DFT results

r2SCAN gives ordered Ba3BiSb0.5As0.5 (space group P21/c) a r2SCAN-calculated gap in the absence of spin-orbit effects of 0.99 eV.
r2SCAN predicts that Ba2ScTiS6 (space group R-3m) has a Ba 5p orbital occupancy per atom of 6.0, a DOS-weighted average of E − E_F over occupied Ba 5p states of -12.46 eV, a Sc 3d orbital occupancy per atom of 1.8, a Ti 3d orbital occupancy per atom of 2.6, a S 3p orbital occupancy per atom of 4.9 and a DOS-weighted average of E − E_F over occupied S 3p states of -2.03 eV.
r2SCAN gives Zr2Au4Zn3 (space group C2/m) an imaginary dielectric function ε_2 (interband only) at 3 eV of 13 and an imaginary dielectric function ε_2 (interband only) at 5 eV of 10.
r2SCAN shifted to the HSE06 gap gives Ra2BiScO6 (radium bismuth scandium oxide) (space group Fm-3m) a threshold energy for direct absorption of 10 per micrometer of 3.93 eV, a direct-transition absorption coefficient α(589 nm) of 0.00 per μm and a theoretical maximum power conversion efficiency of a 0.5 μm thick solar cell from direct absorption of 1.5 %.